We ran r2SCAN+rVV10 on triclinic MoNCl₃ in P1̄ and found that its E_f is -0.90 eV per atom.